| formula | symmetry | system | method | out-of-plane strain ε_⊥ for the (0001) orientation [%] |
|---|---|---|---|---|
| intermetallic MgMn6Sn6 | P6/mmm | (0001) biaxial strain, ε = -0.5% | PBEsol | 0.256 |
| Mo4SSe3Te4 | P3m1 | +0.8% biaxial strain in the (0001) plane | PBE+D3(BJ) | -0.326 |
| intermetallic Ru4Co | R-3m | (0001) biaxial strain, ε = +1.2% | PBE | -0.571 |
| MnSe (manganese selenide) | R-3m | (0001) biaxial strain, ε = -2% | PBE | 1.839 |
| Ga4TeSeS2 | P3m1 | -0.8% biaxial strain in the (0001) plane | PBE+D3(BJ) | 0.462 |
| tin zirconium oxide SnZrO3 | R3m | (0001) biaxial strain, ε = -0.5% | PBEsol | 0.557 |
| Mg4As2O9 | P-3c1 | -2.4% biaxial strain in the (0001) plane | PBE | 1.112 |
| WTaS2Se2 | P-6m2 | (0001) biaxial strain, ε = +3% | r²SCAN+D3(BJ) | -0.914 |
| In6PAs5 | P3m1 | (0001) biaxial strain, ε = +1.2% | r²SCAN | -0.712 |
| indium gallium phosphide InGaP2 | P3m1 | (0001) biaxial strain, ε = -0.8% | PBE | 0.344 |
| Hf3Ti2N5 | R-3m | -0.75% biaxial strain in the (0001) plane | PBEsol | 0.605 |
| WMo3Se2Te6 | P3m1 | +2.4% biaxial strain in the (0001) plane | r²SCAN+rVV10 | -1.186 |
| α-gallium phosphate | P3121 | (0001) biaxial strain, ε = -1.5% | PBE | 0.753 |
| intermetallic AgAl | P-6m2 | (0001) biaxial strain, ε = +1% | PBEsol | -0.944 |
| vanadium ruthenium cobalt silicide V2RuCoSi2 | R-3m | (0001) biaxial strain, ε = -0.5% | PBEsol | 0.598 |
| Sn3SiO8 | R-3 | (0001) biaxial strain, ε = +2.4% | PBEsol | -1.212 |
| tungsten molybdenum nitride WMoN2 | P-6m2 | (0001) biaxial strain, ε = +2.4% | PBEsol | -1.298 |
| GaInPAs | R3m | (0001) biaxial strain, ε = -0.75% | PBE | 0.369 |
| platinum mercury telluride Pt2HgTe3 | P-3m1 | (0001) biaxial strain, ε = -3% | r²SCAN | 3.279 |
| Ge3Hf3N8 | P-6 | (0001) biaxial strain, ε = -1% | PBEsol | 0.616 |
| MgZnO2 | P3m1 | +1% biaxial strain in the (0001) plane | PBEsol | -1.203 |
| HfZrN2 | P-6m2 | +1.5% biaxial strain in the (0001) plane | PBE | -0.606 |
| vanadium telluride V2Te3 | R-3 | (0001) biaxial strain, ε = -1% | PBE | 0.966 |
| Bi2Te3 | R-3m | -0.75% biaxial strain in the (0001) plane | PBE+D3(BJ) | 0.792 |
| GaAlNAs | R3m | +0.75% biaxial strain in the (0001) plane | r²SCAN | -0.353 |
| CaBaSb4O12 | P-31m | (0001) biaxial strain, ε = +1.6% | PBEsol | -1.597 |
| rhombohedral bismuth selenide | - | (0001) biaxial strain, ε = +1% | PBE+D3(BJ) | -1.118 |
| wurtzite gallium arsenide | P63mc | (0001) biaxial strain, ε = +1.5% | PBE | -0.475 |
| tin bismuth telluride SnBi4Te7 | P-3m1 | (0001) biaxial strain, ε = +1.5% | rev-vdW-DF2 | -1.704 |
| Ga3AlP4 | R3m | +1.2% biaxial strain in the (0001) plane | PBE | -0.511 |
| ScGaAl2N4 | P3m1 | -1.5% biaxial strain in the (0001) plane | PBEsol | 1.059 |
| Cd8SSe4Te3 | P3m1 | +1% biaxial strain in the (0001) plane | PBE | -0.828 |